First-principles data

DFT-LDA run on Sn3GaIn12 (P4/mmm), neutral vacancy on the In sublattice (site 1 of 5), 32 atoms per supercell, pure elements as reference (remark: doubtful: it includes the strain energy of another functional's geometry) finished: formation energy = 0.48 eV